Calculated properties

Q: What does rev-vdW-DF2 give for an ordered monolayer of the alkyne C20H38 (R-C≡CH → RCC* + ½ H2, R = octadecyl) on bare (100)-oriented TiN surface (4.48 molecules per square nanometre, with 2 in the computational cell) (remark: this kind of calculation missed its lab check)?
A: The coating thickness t (highest atom of the surface before coating to highest atom of the monolayer, H ignored) is 21.7 Å.

Task: estimate the rev-vdW-DF2 result for an ordered monolayer of the aminosilane C15H35NOSi (O-H* + R-SiMe2(NMe2) → O-SiMe2R* + HNMe2, R = 11-hydroxyundecyl) on 4H-SiC(0001) surface with 1 ML OH (one per outermost Si atom) (3.05 molecules per square nanometre, with 1 in the computational cell) (remark: this kind of calculation missed its lab check; on the hexagonally stacked one of this polytype's two terraces).
Answer: coating thickness t (highest atom of the surface before coating to highest atom of the monolayer, H ignored) 12.1 Å

Q: What does rev-vdW-DF2 give for an ordered monolayer of the carboxylic acid C7H5F9O2 (R-COOH → RCOO* + ½ H2, R = 1H,1H,2H,2H-perfluorohexyl) on clean copper (100) surface (2.25 molecules per square nanometre, with 1 in the computational cell) (remark: this kind of calculation missed its lab check)?
A: The coating thickness t (highest atom of the surface before coating to highest atom of the monolayer, H ignored) is 7.3 Å.

Q: What does rev-vdW-DF2 give for an ordered monolayer of the sulfonic acid C18H38O3S (R-SO3H → RSO3* + H*, R = octadecyl, H* on a surface anion) on bare monoclinic ZrO2(001) (2.48 molecules per nm², 2 per cell) (remark: this kind of calculation missed its lab check; includes a rearrangement of the surface)?
A: The coating thickness t (highest atom of the surface before coating to highest atom of the monolayer, H ignored) is 12.9 Å.